Computed values

* Yb₂AgPtSb₂ (space group P4̄m2, No. 115): DFT (r2SCAN) (remark: doubtful) density of states within about 0.4 eV of the Fermi energy 5.309 states/eV per atom, enthalpy of mixing ΔH_mix from the F4̄3m end members YbPtSb and YbAgSb -12.47 meV atom⁻¹
* WTiMo₂Te₈ (space group Pmm2, No. 25), under 2 GPa: r2SCAN+rVV10 density of states within about 0.4 eV of the Fermi energy 0.390 states/eV per atom
* Pb2Ge7Si (space group Imm2): DFT (PBEsol) density of states within about 0.4 eV of the Fermi energy 0.112 states/eV per atom, largest normal-mode wavenumber at the simulation cell's Brillouin-zone center 337.9 cm⁻¹
* Zr₂TiVAs₂ (space group Immm, No. 71): DFT (r2SCAN) density of states within about 0.4 eV of the Fermi energy 0.470 states/eV per atom, largest normal-mode wavenumber at the simulation cell's Brillouin-zone center 322.5 cm⁻¹
* BaMgAg (space group P4/nmm, No. 129): r2SCAN+SOC density of states within about 0.4 eV of the Fermi energy 0.723 states/eV per atom
* ZrTi₄Mn (space group P1̄, No. 2): SCAN+rVV10 density of states within about 0.4 eV of the Fermi energy 0.895 states/eV per atom
* Sc₃AsS₂ (space group C2/m, No. 12): DFT (r2SCAN) density of states within about 0.4 eV of the Fermi energy 0.440 states/eV per atom
* Y₈Si₅C (space group I4̄, No. 82), biaxially strained by -1.2% in the (001) plane: DFT (PBEsol) density of states within about 0.4 eV of the Fermi energy 0.426 states/eV per atom, energy relative to the unstrained structure 4.073 meV atom⁻¹, mean in-plane stress (negative in compression) -2.459 GPa
* Pb₂TeSe₆ (space group C2/m, No. 12): WC (remark: doubtful) density of states within about 0.4 eV of the Fermi energy 0.311 states/eV per atom
* zirconium monosilicide (space group Cmcm, No. 63): DFT (r2SCAN) density of states within about 0.4 eV of the Fermi energy 0.370 states/eV per atom
* HfNb₃PtIn (space group P1, No. 1): DFT (PBEsol) density of states within about 0.4 eV of the Fermi energy 0.796 states/eV per atom, arithmetic mean of the Voigt and Reuss shear moduli 47.00 GPa, Hill-averaged Young's modulus 128.9 GPa, Poisson's ratio (Voigt–Reuss–Hill average) 0.371, vL (polycrystal) 4.400 km/s, aggregate shear-wave velocity VS 1.992 km/s
* Hf₂FePd₉ (space group P3̄m1, No. 164): DFT (PBEsol) (remark: not the ground state) density of states within about 0.4 eV of the Fermi energy 0.517 states/eV per atom, spin polarisation near the Fermi level -37.89 %, arithmetic mean of the Voigt and Reuss shear moduli 90.88 GPa, Hill-averaged Young's modulus 236.8 GPa, largest normal-mode wavenumber at the simulation cell's Brillouin-zone center 225.2 cm⁻¹, maximum local spin moment 3.473 Bohr magnetons
* V₆Mo₃MnCr₂ (space group Cmmm, No. 65), uniaxial strain ε = -1.2% along [010]: SCAN+rVV10 density of states within about 0.4 eV of the Fermi energy 0.747 states/eV per atom
* CuAuF₄ (space group C2/m, No. 12): DFT (LDA) density of states within about 0.4 eV of the Fermi energy 0.521 states/eV per atom, maximum local spin moment 0.000 Bohr magnetons
* Re₂SSe₃ (space group P3̄m1, No. 164): DFT (LDA) density of states within about 0.4 eV of the Fermi energy 0.632 states/eV per atom
* TaB2F8 (space group C2/m): mBEEF (remark: doubtful: a missing or small moment may come from starting with too little spin, or none) density of states within about 0.4 eV of the Fermi energy 0.397 states/eV per atom
* 4Hb-TaS2 (space group P63/mmc): LDA (VWN) density of states within about 0.4 eV of the Fermi energy 0.528 states/eV per atom
* YZrN2 (space group C2/m): DFT (PBEsol) density of states within about 0.4 eV of the Fermi energy 0.242 states/eV per atom, largest normal-mode wavenumber at the simulation cell's Brillouin-zone center 544.2 cm⁻¹
* NbW (space group Imma, No. 74): r2SCAN+rVV10 density of states within about 0.4 eV of the Fermi energy 0.694 states/eV per atom
* WAl₅ (space group P6₃22, No. 182): DFT (PBEsol) density of states within about 0.4 eV of the Fermi energy 0.186 states/eV per atom
* nickel(II) selenide (space group P4₂/mmc, No. 131): TM density of states within about 0.4 eV of the Fermi energy 0.743 states/eV per atom
* FeRh2Sn (space group I4/mmm): DFT (r2SCAN) density of states within about 0.4 eV of the Fermi energy 0.464 states/eV per atom, spin polarisation near the Fermi level -42.00 %, maximum local spin moment 3.397 Bohr magnetons
* VIrO4 (space group Cmmm): DFT (r2SCAN) density of states within about 0.4 eV of the Fermi energy 0.484 states/eV per atom, spin polarisation near the Fermi level 38.33 %, largest normal-mode wavenumber at the simulation cell's Brillouin-zone center 713.1 cm⁻¹, maximum local spin moment 0.862 Bohr magnetons
* NiAl₂ (space group Fm3̄m, No. 225): BEEF-vdW density of states within about 0.4 eV of the Fermi energy 0.458 states/eV per atom, largest normal-mode wavenumber at the simulation cell's Brillouin-zone center 326.2 cm⁻¹